Calculated properties

Ta4N5 in I4/m by the bands' velocities (r²SCAN, with PBEsol's spin-orbit correction) -> plasma frequency (r2SCAN, with any SOC correction) 5.31 eV
BeIn₂O₄ in #62 by perturbation theory (r²SCAN) -> ε_∞ (AMSET input) 3.8
LaCdGa in #12 by r2SCAN -> volume per atom 25.0 Å³ per atom
CuInSeS in #24 by r2SCAN -> a-axis lattice thermal conductivity at room temperature (r2SCAN, phonon BTE) 6.37 W/m-K, κ_L along b at room temperature (r2SCAN, phonon BTE) 6.34 W/m-K, r2SCAN BTE lattice thermal conductivity along c at room temperature 6.08 W/m-K, phonon MFP at 50% of cumulative κ_L at room temperature from the Boltzmann transport equation with r2SCAN 185.9 nm, average lattice thermal conductivity κ_L at room temperature without isotope scattering (Boltzmann transport equation, r2SCAN) 6.30 W/m-K, relative weight of four-phonon processes in the scattering of heat-conducting phonons at room temperature (r2SCAN Boltzmann transport) 18.0 %
Mn₃Pt₅ in #65 by r²SCAN+DMFT at 600 K with a fixed double counting -> relative change in ρ at one-tenth of the assumed scattering rate 23 %, DMFT-calculated S²/ρ in the PM phase at 600 K 2.7 μW/(cm K²), electronic contribution to the thermal conductivity of the paramagnetic phase at 600 K (DMFT) 18.6 W/m-K
Sr₂CaP₂ in #36 by HSE06 -> theoretical direct gap E_g^dir 2.10 eV
Au₂ZrAl in #225 by r2SCAN -> lowest optical phonon frequency at Γ 82 cm-1, ω_max(Γ) without LO-TO splitting 197 cm-1
tolovkite (IrSbS), (100) facet by r2SCAN -> specific surface energy 1.25 J/m²